DFT results

| crystal | symmetry | case | theory | remark | result |
|---|---|---|---|---|---|
| tetragonal Cu2InSiS4 | I-42m | constrained to the AuCu2SiS4 lattice | r²SCAN | - | mean nearest-neighbour distance 2.210 Å; mean distance d_avg of the 4 nearest atoms from the In site 2.601 Å |
| baddeleyite-type HfO2 | - | (010) plane strained biaxially by +2%, remaining dimensions unchanged | r²SCAN | - | mean nearest-neighbour distance 2.078 Å; shortest bond length from Hf to its first coordination sphere 2.043 Å; maximum first-shell Hf–neighbour separation r_max 2.296 Å |
| orthorhombic Al2NP | Pmn2_1 | (001) plane strained biaxially by +3%, remaining dimensions unchanged | r²SCAN | - | mean nearest-neighbour distance 2.052 Å; shortest bond length from Al to its first coordination sphere 1.951 Å; maximum first-shell Al–neighbour separation r_max 2.077 Å |
| trigonal HfNb3Ta2C6 | P3m1 | constrained to the Ta2Nb3VC6 lattice | r²SCAN | - | mean nearest-neighbour distance 2.206 Å; mean distance d_avg of the 6 nearest atoms from the Hf site 2.250 Å |
| tetragonal VYO4 | I4_1/amd | +4.5% shear, axes [001] and [100] | HSE | - | mean nearest-neighbour distance 1.793 Å; shortest bond length from Y to its first coordination sphere 2.293 Å; maximum first-shell Y–neighbour separation r_max 2.480 Å |
| tetragonal ordered Sn0.9Si0.1 | I-4 | - | r²SCAN | - | mean nearest-neighbour distance 2.727 Å; unit cell dimension a 10.20 Å; unit-cell parameter c 6.454 Å; average distance from Sn to its 4 nearest neighbors 2.815 Å |
| orthorhombic Nb2VCN2 | Amm2 | constrained to the TaNb2CN2 lattice | r²SCAN | - | mean nearest-neighbour distance 2.216 Å; mean distance d_avg of the 6 nearest atoms from the V site 2.205 Å |
| monoclinic HgCd2SeTe2 | Cm | +1.12% shear, axes [001] and [010] | HSE | - | mean nearest-neighbour distance 2.726 Å; shortest bond length from Te to its first coordination sphere 2.819 Å; maximum first-shell Te–neighbour separation r_max 2.846 Å |
| cubic Cu2As | Fm-3m | constrained to the Rh2As lattice | r²SCAN | - | mean nearest-neighbour distance 2.464 Å; mean distance d_avg of the 4 nearest atoms from the Cu site 2.464 Å |
| 4H-SnS2 | - | +2.25% shear, axes [1-100] and [11-20] | HSE06+D3 | - | mean nearest-neighbour distance 2.541 Å; shortest bond length from S to its first coordination sphere 2.541 Å; maximum first-shell S–neighbour separation r_max 2.574 Å |
| tetragonal ZrTl2Br5I | I4mm | constrained to the Cs2ZrBr5I lattice | HSE | - | mean nearest-neighbour distance 2.827 Å; mean distance d_avg of the 12 nearest atoms from the Tl site 4.043 Å |
| B4 ZnO | - | +1% strain along the [1-100] axis, no transverse cell relaxation | r²SCAN | - | mean nearest-neighbour distance 1.977 Å; shortest bond length from Zn to its first coordination sphere 1.977 Å; maximum first-shell Zn–neighbour separation r_max 1.985 Å |
| monoclinic NaBO2 | C2/c | constrained to the AgBO2 lattice | HSE06+D3 | - | mean nearest-neighbour distance 1.668 Å; mean distance d_avg of the 2 nearest atoms from the Na site 2.263 Å |
| hexagonal Mg3BaS4 | P6_3/mmc | constrained to the BaMg3Se4 lattice | r²SCAN | - | mean nearest-neighbour distance 2.831 Å; first-shell ⟨d⟩ at the S site 2.790 Å |
| Sr2Cu2CdO2Se2 | I4/mmm | on the lattice of Sr2Cu2ZnO2Se2 | r²SCAN | - | mean nearest-neighbour distance 2.363 Å; mean distance d_avg of the 4 nearest atoms from the Cd site 2.025 Å |
| rhombohedral ordered In0.75Ga0.25S | R3m | constrained to the In3GaSe4 lattice | r²SCAN+D3(BJ) | - | mean nearest-neighbour distance 2.523 Å; mean distance d_avg of the 3 nearest atoms from the S site 2.523 Å |
| tetragonal RuIr | I4_1/amd | - | r²SCAN | - | mean nearest-neighbour distance 2.695 Å; unit cell dimension a 3.813 Å; unit-cell parameter c 7.620 Å; mean distance d_avg of the 12 nearest atoms from the Ru site 2.695 Å |
| trigonal Au2HfYGe2 | P-3m1 | - | GGA-PBEsol | doubtful: the cells may differ in a second way, such as a distortion that only some of them made, so their differences needn't come from the stated change | mean nearest-neighbour distance 2.675 Å; unit cell dimension a 4.329 Å; unit-cell parameter c 7.126 Å; mean distance d_avg of the 14 nearest atoms from the Hf site 3.080 Å |
| orthorhombic InCuSSe | I2_12_12_1 | -2.25% strain along the [001] axis, no transverse cell relaxation | r²SCAN | - | mean nearest-neighbour distance 2.368 Å; shortest bond length from In to its first coordination sphere 2.501 Å; maximum first-shell In–neighbour separation r_max 2.580 Å |
| rhombohedral ZnAuPdCa | R3m | constrained to the CaPdCuZn lattice | r²SCAN | - | mean nearest-neighbour distance 2.677 Å; mean distance d_avg of the 10 nearest atoms from the Au site 2.845 Å |
| tetragonal Pt3Nb | P4/mmm | constrained to the MoPt3 lattice | GGA-PBEsol | - | mean nearest-neighbour distance 2.735 Å; mean distance d_avg of the 12 nearest atoms from the Nb site 2.744 Å |
| trigonal Sr3Se2Te | P-3m1 | constrained to the Ba3Se2Te lattice | r²SCAN | - | mean nearest-neighbour distance 3.370 Å; mean distance d_avg of the 6 nearest atoms from the Sr site 3.392 Å |
| rhombohedral CoPtO2 | R-3m | +3% shear, axes [1-100] and [11-20] | r²SCAN | - | mean nearest-neighbour distance 1.915 Å; shortest bond length from O to its first coordination sphere 1.886 Å; maximum first-shell O–neighbour separation r_max 2.000 Å |
| FeCo4Pd | P3m1 | on the lattice of FeCo4Ni | r²SCAN | - | mean nearest-neighbour distance 2.441 Å; mean distance d_avg of the 12 nearest atoms from the Pd site 2.541 Å |
| rhombohedral CuGeSbTe | R3m | +2.4% shear, axes [0001] and [11-20] | r²SCAN | - | mean nearest-neighbour distance 2.559 Å; shortest bond length from Cu to its first coordination sphere 2.533 Å; maximum first-shell Cu–neighbour separation r_max 2.554 Å |
| Sn2SSeTe2 | P3m1 | +2% biaxial strain in the (0001) plane, other dimensions held | r²SCAN+D3(BJ) | - | mean nearest-neighbour distance 2.800 Å; shortest bond length from S to its first coordination sphere 2.702 Å; maximum first-shell S–neighbour separation r_max 2.702 Å |
| In2Ga2AlAs5 | R3m | on the lattice of In2Ga2AlP5 | r²SCAN | - | mean nearest-neighbour distance 2.403 Å; mean distance d_avg of the 4 nearest atoms from the As site 2.446 Å |
| monoclinic HfLu2O5 | C2/c | constrained to the Lu2TiO5 lattice | HSE | - | mean nearest-neighbour distance 2.046 Å; mean distance d_avg of the 6 nearest atoms from the Hf site 2.048 Å |
| orthorhombic ScInO3 | Imma | constrained to the YScO3 lattice | HSE | - | mean nearest-neighbour distance 2.074 Å; mean distance d_avg of the 5 nearest atoms from the In site 2.197 Å |
| Ru2Ni3Ag | P4/mmm | on the lattice of Fe2Ni3Ag | GGA-PBEsol | - | mean nearest-neighbour distance 2.497 Å; mean distance d_avg of the 12 nearest atoms from the Ru site 2.521 Å |
| hexagonal Pt2Ir3La | P6/mmm | constrained to the LaIr3Ni2 lattice | r²SCAN | - | mean nearest-neighbour distance 2.614 Å; mean distance d_avg of the 6 nearest atoms from the Pt site 2.528 Å |
| hcp Ag | P63/mmc | +2% biaxial strain in the (11-20) plane, other dimensions held | r²SCAN | - | mean nearest-neighbour distance 2.886 Å; shortest bond length from Ag to its first coordination sphere 2.886 Å; maximum first-shell Ag–neighbour separation r_max 2.972 Å |